Computed values

- H-terminated Ge(100)-(2×1) (one H per dimer atom), etch step (*Ge)2(*GeH)GeH + H2O(g) + H2O(g) → (*Ge)2GeH(OH) + *GeH2 + H2O(g) (H2O breaking the Ge-Ge dimer bond, with a second H2O as the proton's relay), 1.28 nm² slab model: r2SCAN+rVV10 length of the new Ge-O bond in the product 1.81 Å, length of the new Ge-H bond in the product 1.53 Å